## α-cristobalite SiO2(101) with 4.9 single silanols per nm², O atom (in a molecule with no bond to the surface; bonded to S; accepting 2 H bonds from O) of intact adsorbed MeSO3H, coverage 0.61 per nm²
PBEsol ΔSCF on r²SCAN+rVV10 geometries results
remark: not checked against measurements
core-level O 1s binding-energy shift (relative to O bonded to S in gaseous MeSO3H, 1.43 Å from its heavy neighbour): -0.54 eV

## neutral complex [La(C2O4)(OH)(H2O)5] in water, distorted dodecahedral, singlet, ligand bound by 2 carboxyl O; ligand, in any protonation state: oxalate
ωB97M-V/SMD//B3LYP-D4 with no outer waters results
La–O(carboxyl) Wiberg bond index: 0.34
La–OH Wiberg bond index: 0.51
smallest Wiberg bond order among the La–OH2 bonds: 0.16
La–H₂O Wiberg bond order (highest value): 0.24

## iridium monosilicide [Pnma, No. 62], Mg on the Si site (Mg_Si)
optB86b-vdW on r²SCAN geometries results
remark: not checked against measurements
dissolution energy of Mg with elemental bulk Mg and Si as reference states: 1.44 eV

## single Al adatom on hydroxylated monoclinic HfO2(-111), with 2.3 terminal OH and 2.3 bridging OH per nm², prior to any reaction with the substrate
PBEsol results
remark: the same calculation in r2SCAN+rVV10 missed its lab check
atomic binding energy to the surface, referenced to the atom in vacuum (positive if bound): 2.31 eV

## vapor-phase conversion of ReCl5 and Zn(C2H5)2 into Re(C2H5)Cl4 and Zn(C2H5)Cl by exchange of ligands
ωB97M-V//ωB97X-D3(BJ) (ωB97X-V for some structures) results
remark: not checked against measurements; strong spin-orbit coupling is left out
enthalpy of reaction at 298 K: -124.3 kJ/mol
ΔG_rxn (100 °C, 1 bar): -124.3 kJ/mol
ΔG_rxn (200 °C, 1 bar): -124.8 kJ/mol
ΔG_rxn (300 °C, 1 bar): -125.4 kJ/mol
ΔG_rxn (400 °C, 1 bar): -126.0 kJ/mol

## carbon [Fd-3m, No. 227], pair made of a vacancy and Ge at a substitutional site (V_C–Ge_C), charge +1, spin 1/2, about C2h symmetry, nucleus: Ge with 6 C at 2.02 to 2.04 Å, part of the defect, 2.02 Å from the atom with the most spin
r²SCAN on HSE06 geometries results
∫(ρ↑ − ρ↓) dV over the atom's Voronoi cell: -0.013 electrons

## reaction Co(CH3N(CH3)CH2CHN(CH3)CH3)Cl* → CoCl* + CH3N(CH3)CH2CHN(CH3)CH3* on Co(0001)
harmonic transition-state theory on r²SCAN+rVV10//rev-vdW-DF2 results
remark: the same calculation in rev-vdW-DF2 missed its lab check on barriers; a lower minimum than the products' lies just after the saddle; an earlier saddle may be higher
300 °C reverse rate constant per site at unit coverages, log10(k/s⁻¹): 5.0

## Aurivillius-phase SrBi2Ta2O9 [Cmc21], interstitial Pt
r²SCAN results
remark: a lower state may be missing; the spin is unsure
unpaired-electron count n_unp at a net charge of +5: 1
unpaired-electron count n_unp at a net charge of +4: 0.0
unpaired-electron count n_unp at a net charge of +2: 0.0
local magnetic moment on the Pt atom in charge state +5, within its PAW sphere: 0.29 Bohr magnetons

## clean GaN(000-1) with a 2×2 Ga-adatom reconstruction, reaction NH2N(CH3)2(g) → NH2* + N(CH3)2* (dissociative adsorption; NH2 goes to the N rest atom and N(CH3)2 to the Ga adatom) at an adatom and the nearest rest atom (bare Ga and bare N), in-plane supercell area 1.05 nm²
rev-vdW-DF2//r²SCAN+rVV10 results
remark: not checked against measurements
E_ads of the unreacted molecule (negative = bound): -1.80 eV
energy change on going from the separated reactants to the product: -2.35 eV

## gaseous Ti(NMe2), name: (dimethylamido)titanium
binary-encounter-Bethe (BEB) theory on G0W0 levels//ωB97X-D3(BJ) results
remark: not checked against measurements; a ground state's spin is unsure
total electron ionization (EI) cross-section maximum: 14.5 Å²
E(σ_max) for electron-impact ionization: 67 eV

## bare anatase TiO2(101), surface Ti atom (bonded to 4 O, and to 2 F of the adsorbate; 0.8 Å below the adsorbate-free surface's top heavy atom) beside reacted NF3 (split into NO (with O from the slab, with no bond to the surface) and 3 × F (on Ti)), coverage 0.86 per nm²
r²SCAN ΔSCF on r²SCAN+rVV10 geometries results
remark: its lab check passed, but had no case like this; other products may be lower; less sure for a transition metal in a compound
Ti 2p3/2 relative binding energy (substrate line set to zero): 0.46 eV
initial-state contribution to the Ti 2p3/2 core-level shift relative to the substrate peak: 0.29 eV
final-state term of ΔE_B(Ti 2p3/2) relative to the substrate peak: 0.17 eV

## gallium monophosphide [F-43m, No. 216], interstitial H at the P-core 90° Lomer dislocation, Burgers vector 1/2⟨110⟩, line along ⟨110⟩, glide plane (001), core structure: 5/7 ring, one defect per 15.4 Å of line
HSE06 on r²SCAN geometries results
remark: not checked against measurements; the crystal between the cell's cores is strongly sheared
equilibrium charge state q at the dislocation core for E_F = E_VBM + E_g/2: -1 e
most stable charge state in the bulk with the Fermi level at mid-gap: 1 e
Fermi level above the bulk VBM at which the defect in the bulk changes between charge states +1 and -1: 1.30 eV

## H interstitial in an amorphous In-Hf mixed oxide (In:Hf = 5:1 by moles of metal), charge state -1, H–In bond lengths 1.89, 2.00 and 2.26 Å, nearest H–O distance 2.49 Å
r²SCAN results
remark: a learned potential made the glass; this method's wavenumbers just missed their lab check
highest H vibrational frequency in the harmonic approximation: 1412 1/cm
Q_B(H): -0.50 e

## bixbyite diindium trioxide [Ia-3, No. 206], B on the In site (B_In), In site symmetry C2, defect charge +2, B off-site, excl. free-carrier scattering, N_def = 1e20 cm^-3
r²SCAN + T-matrix and Boltzmann transport results
remark: this method missed its lab check on dopants that give free carriers; the defect's scattering is probably a little low
mean inverse phonon lifetime at 0.5 THz from defect-induced force-constant changes alone: 0.13 ns⁻¹
mean inverse phonon lifetime at 1 THz from defect-induced force-constant changes alone: 2.5 ns⁻¹
mean inverse phonon lifetime at 1.5 THz from defect-induced force-constant changes alone: 18 ns⁻¹
mean inverse phonon lifetime at 2 THz from defect-induced force-constant changes alone: 75 ns⁻¹
mean inverse phonon lifetime at 3 THz from defect-induced force-constant changes alone: 140 ns⁻¹
mean inverse phonon lifetime at 4 THz from defect-induced force-constant changes alone: 120 ns⁻¹

## Ca/Ge co-doped zinc-blende GaN (25% Ca and 25% Ge, as fractions of cation sites), zero external stress, random alloy modelled by one Ga24Ca12Ge12N48 SQS
r²SCAN+rVV10 results
effective CN of Ga: 3.8
d_mean(Ga), bond length: 1.957 angstrom
effective CN of Ge: 3.8
d_mean(Ge), bond length: 1.884 angstrom
effective CN of Ca: 3.9
d_mean(Ca), bond length: 2.257 angstrom

## germanium (100)-(2×1) whose dimers each hold one SH and one hydrogen, with all SH on the same side of the row, etch step (*Ge)2(*GeH)Ge(SH) + HF(g) + HF(g) → (*Ge)2GeF(SH) + *GeH2 + HF(g) (HF breaking the Ge-Ge dimer bond, with a second HF as the proton's relay), starting bond lengths at the Ge site: S 2.26, Ge 2.45, Ge 2.46, Ge 2.50 Å, 1.28 nm² cell
HSE06-D3(BJ)//r²SCAN+rVV10 results
remark: r2SCAN+rVV10 missed its lab check on barriers; the relay never takes the proton
activation energy from the adsorbed state: 1.76 eV
transition-state energy relative to the separated reactants: 0.90 eV
reverse barrier height referenced to the adsorbed products: 1.55 eV